DFT results

glassy C:H (18 at.% H, 1.945 g/cc) was studied in r2SCAN+rVV10 (remark: a learned potential made the glass), where its tensile modulus equals 188.708 GPa, its ⟨CN⟩ equals 3.112, its average bond distance equals 1.440 Å, its formation energy relative to the pure elements equals 0.370 eV atom⁻¹ and its hydrostatic pressure equals -0.359 GPa.

Within r2SCAN+rVV10, amorphous Si78H16N6 at 2.285 g/cm³ (remark: a learned potential made the glass) is found to have a tensile modulus of 102.173 GPa, an average bond distance of 2.283 Å, a formation energy relative to the pure elements of 0.134 eV atom⁻¹ and a hydrostatic pressure of 1.903 GPa.